Formula & Symmetry & Case & Functional & Remark & Result \\
\hline
HfB2 & P6/mmm & Ru on Hf's site & r²SCAN & not checked against measurements; may not be converged with the cell's size & solution energy of Ru relative to bulk Ru and bulk Hf 4.65 eV \\
Zr (zirconium) & P6₃/mmc & substitutional Co dopant & PBEsol on r²SCAN geometries & not checked against measurements & solution energy of Co relative to bulk Co 0.94 eV \\
TiSi₂ (titanium disilicide) & Fddd & Rh dopant on a Ti site & optB86b-vdW on r²SCAN geometries & not checked against measurements & solution energy of Rh relative to bulk Rh and bulk Ti 0.64 eV \\
amorphous AlN & - & one Kr atom, at one cell's lowest site, centred 1.98 Å from the nearest atom of the undisturbed glass, closest contact Kr to N 2.63 Å & r²SCAN on r²SCAN+rVV10 geometries & not checked against measurements; a learned potential made the glass; bonds of the glass change & ΔE_sol (free gas → dissolved state, negative if exothermic) 3.61 eV \\
sp²-bonded a-BN & - & one N2 molecule, at one cell's lowest site, centred 3.23 Å from the nearest atom of the undisturbed glass, closest contact N to B 3.07 Å & r²SCAN on r²SCAN+rVV10 geometries & not checked against measurements; the glass is a bond-switching model; for the intact gas, which may also react with the glass & ΔE_sol (free gas → dissolved state, negative if exothermic) -0.11 eV \\
SiO₂ (amorphous, low density) & - & one CO2 molecule, at one cell's lowest site, centred 3.04 Å from the nearest atom of the undisturbed glass, closest contact O to O 2.95 Å & r²SCAN on r²SCAN+rVV10 geometries & not checked against measurements; the glass is a bond-switching model & ΔE_sol (free gas → dissolved state, negative if exothermic) -0.18 eV \\
Ti5Si3 & P63/mcm & Ru on Si's site, rich limits set by the pure elements or spontaneous vacancies, ignoring other compounds & PBEsol on r²SCAN geometries & not checked against measurements & Ru impurity formation energy in the Ti-rich limit, referenced to bulk Ru -0.26 eV; Ru impurity formation energy in the Si-rich limit, referenced to bulk Ru 1.97 eV \\
Mo (molybdenum) & Im-3m & interstitial Br atom, most stable site, Br taken from Br2 gas & PBEsol on rescaled r²SCAN geometries & not checked against measurements; the small cell strains the interstitial, raising its energy & E_sol (no ZPE) 8.04 eV; ZPE-corrected solution energy (ZPE from r2SCAN) 8.08 eV \\
Ga_i in amorphous In₂O₃ & - & charge +3, Fermi level at mid-gap, mean over cells' lowest sites & r²SCAN+rVV10 on r²SCAN geometries & not checked against measurements; a learned potential made the glass & solution energy referenced to bulk Ga -4.71 eV; E_sol vs. isolated Ga atom -7.74 eV \\
extra Al atom in hydrogenated amorphous silicon carbide (SiC:H) with 42% H & - & charge +3, Fermi level at mid-gap, mean over cells' lowest sites & r²SCAN+rVV10 on r²SCAN geometries & not checked against measurements; the glass is a bond-switching model & solution energy referenced to bulk Al 5.37 eV; E_sol vs. isolated Al atom 1.63 eV \\
CuAl₂ (copper dialuminide) & I4/mcm & Na dopant on an Al site, rich limits set by the pure elements or spontaneous vacancies, ignoring other compounds & PBEsol on r²SCAN geometries & not checked against measurements & Na impurity formation energy in the Cu-rich limit, referenced to bulk Na 0.94 eV; Na impurity formation energy in the Al-rich limit, referenced to bulk Na 1.20 eV \\
Si₂N₂O in non-crystalline form & - & one He atom, at one cell's lowest site, centred 2.75 Å from the nearest atom of the undisturbed glass, closest contact He to O 2.76 Å & r²SCAN on r²SCAN+rVV10 geometries & not checked against measurements; a learned potential made the glass & ΔE_sol (free gas → dissolved state, negative if exothermic) 0.03 eV \\
FSG dielectric (SiOF) with [F] = 7 at.% (Si₃₆F₈O₆₈) & - & one H2O molecule, at one cell's lowest site, centred 2.85 Å from the nearest atom of the undisturbed glass, closest contact H to F 1.93 Å & r²SCAN+rVV10 & not checked against measurements; the glass is a bond-switching model & ΔE_sol (free gas → dissolved state, negative if exothermic) -0.51 eV; solution-energy zero-point correction ΔE_ZPE 0.08 eV \\
Al3Sc & Pm-3m & Pd on Al's site, rich limits set by the pure elements or spontaneous vacancies, ignoring other compounds & optB86b-vdW on r²SCAN geometries & not checked against measurements & Pd impurity formation energy in the Al-rich limit, referenced to bulk Pd -1.20 eV; Pd impurity formation energy in the Sc-rich limit, referenced to bulk Pd -1.84 eV \\
W (tungsten) & Im-3m & interstitial S atom, most stable site, S next to 6 W, S taken from H2S with release of H2 & r²SCAN & not checked against measurements & E_sol (no ZPE) 6.31 eV; solution energy E_sol including zero-point energy 6.26 eV \\
Ru (ruthenium) & P6₃/mmc & H bound to a monovacancy, H next to 3 Ru, including the vacancy's formation, H taken from H2 gas & PBEsol on rescaled r²SCAN geometries & not checked against measurements & E_sol (no ZPE) 2.63 eV; ZPE-corrected solution energy (ZPE from r2SCAN) 2.68 eV \\
TaN (tantalum nitride) & P-6m2 & F bound to the N vacancy, F next to 6 Ta and 8 N, including the vacancy's formation, F taken from HF with release of H2, removed N referred to the pure element & PBEsol on rescaled r²SCAN geometries & not checked against measurements & E_sol (no ZPE) 5.81 eV; ZPE-corrected solution energy (ZPE from r2SCAN) 5.76 eV \\
Ti₃SiC₂ (titanium silicon carbide) & P6₃/mmc & Ru dopant on a Si site & optB86b-vdW on r²SCAN geometries & not checked against measurements & solution energy of Ru relative to bulk Ru and bulk Si 1.18 eV \\
Ta₂N (ditantalum nitride) & P-31m & Si dopant on a Ta site & r²SCAN & not checked against measurements & solution energy of Si relative to bulk Si and bulk Ta 3.14 eV \\
organosilicate glass (SiCOH) with CH3/Si = 2/3 (Si₂₇C₁₈O₄₅H₅₄ model) & - & one NH3 molecule, at one cell's lowest site, centred 3.16 Å from the nearest atom of the undisturbed glass, closest contact H to O 2.34 Å & PBE0-D3(BJ) on r²SCAN+rVV10 geometries & not checked against measurements; the glass is a bond-switching model & ΔE_sol (free gas → dissolved state, negative if exothermic) -0.41 eV \\
extra La atom in amorphous sp²-bonded BN & - & charge +3, Fermi level at mid-gap, mean over cells' lowest sites & r²SCAN & not checked against measurements; the glass is a bond-switching model; the glass settled further in some cells & solution energy referenced to bulk La -1.08 eV; E_sol vs. isolated La atom -5.01 eV \\
NiSi (nickel monosilicide) & Pnma & interstitial Cu atom & optB86b-vdW on r²SCAN geometries & not checked against measurements; it pushes an atom of Ni off its site & solution energy of Cu relative to bulk Cu 1.70 eV \\
borosilicate glass (BSG) with 4 B atoms per 15 Si atoms (Si₃₀B₈O₇₂ cell) & - & one Ar atom, at one cell's lowest site, centred 3.57 Å from the nearest atom of the undisturbed glass, closest contact Ar to O 3.58 Å & r²SCAN+rVV10 & not checked against measurements; the glass is a bond-switching model & ΔE_sol (free gas → dissolved state, negative if exothermic) -0.29 eV; solution-energy zero-point correction ΔE_ZPE 0.01 eV \\
extra Ru atom in porous organosilicate dielectric (SiCOH) with 2 CH3 : 3 Si & - & charge +1, Fermi level at mid-gap, mean over cells' lowest sites & r²SCAN+rVV10 on r²SCAN geometries & not checked against measurements; the glass is a bond-switching model & solution energy referenced to bulk Ru 5.02 eV; E_sol vs. isolated Ru atom -1.65 eV \\
Ru_i in amorphous Zr₂Al₂O₇ & - & charge +1, Fermi level at mid-gap, mean over cells' lowest sites & DD-PBE0 on r²SCAN geometries & not checked against measurements; a learned potential made the glass; the glass settled further in some cells & E_sol vs. isolated Ru atom -2.90 eV \\
Ge_i in amorphous Ti₃₇Al₂₇C₃₆ & - & relaxed from the largest voids, mean over sites & r²SCAN & not checked against measurements; a learned potential made the glass & solution energy referenced to bulk Ge 0.50 eV \\
organosilicate glass (SiCOH) with one methyl group to three Si (modelled as Si30C10O55H30) & - & one Xe atom, at one cell's lowest site, centred 2.61 Å from the nearest atom of the undisturbed glass, closest contact Xe to H 2.98 Å & r²SCAN+rVV10 & not checked against measurements; the glass is a bond-switching model & ΔE_sol (free gas → dissolved state, negative if exothermic) -0.26 eV; solution-energy zero-point correction ΔE_ZPE 0.01 eV \\
Rh (rhodium) & Fm-3m & O bound to a monovacancy, O next to 3 Rh, including the vacancy's formation, O taken from H2O with release of H2 & PBEsol on rescaled r²SCAN geometries & not checked against measurements & E_sol (no ZPE) 4.27 eV; ZPE-corrected solution energy (ZPE from r2SCAN) 4.05 eV \\
TiAlN₂ & I4₁/amd & Cu dopant on a Ti site, an ordered alloy & optB86b-vdW on r²SCAN geometries & not checked against measurements & solution energy of Cu relative to bulk Cu and bulk Ti 4.40 eV \\
OsAl & Pm-3m & N bound to the Al vacancy, N next to 2 Al and 3 Os, one Os atom moved from its own site to a site of Al, including the vacancy's formation, N taken from NH3 with release of H2, removed Al referred to the pure element & r²SCAN & not checked against measurements & E_sol (no ZPE) 4.43 eV; solution energy E_sol including zero-point energy 4.03 eV \\
WSi₂ (tungsten disilicide) & I4/mmm & Al dopant on a Si site & RPBE on r²SCAN geometries & not checked against measurements; may not be converged with the cell's size & solution energy of Al relative to bulk Al and bulk Si -0.07 eV \\
added Ru atom in a-Si:H (H content 10 at.%) & - & charge +1, Fermi level at mid-gap, mean over cells' lowest sites & DD-PBE0 on r²SCAN geometries & not checked against measurements; a learned potential made the glass; an electronic state is unsure; charge or spin leaves the guest in some cells; the glass settled further in some cells & E_sol vs. isolated Ru atom -6.47 eV \\